Computed values

Within B3LYP-D4/C-PCM with no outer waters, [Hf(C4H3O5)(OH)3]²⁻ in aqueous solution (distorted octahedral, singlet, ligand bound by 1 alcohol O and 2 carboxyl O; ligand, in any protonation state: L-malate) is found to have a bond length from Hf to the ligand's alcohol O of 2.081 Å, a shortest bond length from Hf to the ligand's carboxyl O of 2.237 Å, a longest bond length from Hf to the ligand's carboxyl O of 2.261 Å, a shortest bond length from Hf to hydroxide of 2.042 Å and a longest bond length from Hf to hydroxide of 2.050 Å.